Compound  Symmetry  Method  Remark  Volume [Å^3/atom]
LaAuZn2Si  Imm2  DFT (PBEsol)  -  18.8
CdFe4Ta  F-43m  MACE-MPA-0 (machine-learned potential)  -  13.6
PdPtTa6  Pm-3  mBEEF  -  16.7
Fe4MoRh  F-43m  DFT (PBEsol)  doubtful  11.7
PtAg3  I4/mmm  DFT (PBEsol)  -  16.1
AsBaBiPd2  Fmmm  DFT (PBEsol)  doubtful: it relaxed to a cell whose proportions differ from the given one's by over 8%  23.1
Pd2Ag7  P-31m  DFT (PBEsol)  -  16.1
Ba2GeLa2Si3  Cm  MACE-MPA-0 (machine-learned potential)  -  29.1